Computed values

We ran optB88-vdW//rev-vdW-DF2 on the Mo(CH2CHCHCH2)2* + O* → Mo(CH2CHCHCH2)(CH2CHCCH2)* + OH* step on the (110) surface of Mo (remark: this method puts whole depositions too far uphill) and found that its ΔE_rxn (species adsorbed separately) is 0.84 eV.